Calculated properties

francium potassium aluminum chloride (Fr2KAlCl6) [Fm-3m, No. 225], (110) surface, 15.0-Å-thick slab by GAM (remark: doubtful: it includes the strain energy of another functional's geometry) → E_surf 0.23 J/m^2
Li7VN4 [P42/nmc], neutral V-on-Li antisite (next to 4 Li, 4 N and 2 V), 48-atom cell, from the pure elements by LDA (remark: doubtful: it includes the strain energy of another functional's geometry) → ΔE_f 1.82 eV
tantalum aluminum oxide (Ta2AlO6) [P42/mnm, No. 136], (001) surface, 4.5-Å-thick slab by GGA-PBEsol → E_surf 2.75 J/m^2
Ti2CrCN2 [I4mm], neutral N vacancy (next to 1 Cr and 5 Ti), 30-atom cell by HSE (remark: not the ground state) → mean density of states in a window of roughly ±0.4 eV centred on E_F 0.192 states/eV per atom, spin polarisation of the electronic states near the Fermi level -14.92 %, M_tot per cell 12.18 μB, largest local magnetic moment (spin contribution) 2.541 μB